Simulation summary

| Compound | Theory | Remark | log10(kf/s⁻¹) at 200 °C | log10(kf/s⁻¹) at 300 °C | log10(kf/s⁻¹) at 400 °C | log10 of the reverse rate constant in s⁻¹ at 300 °C, per site at unit coverages |
|---|---|---|---|---|---|---|
| the reaction CHC* → C2* + H* on Si-terminated Mo5Si3(110) | harmonic transition-state theory on optB88-vdW//rev-vdW-DF2 | the same calculation in rev-vdW-DF2 missed its lab check on barriers; the barrier may be far too high, as the path may not begin at the reactant's lowest pose | -4.1 | -1.2 | 0.9 | 6.2 |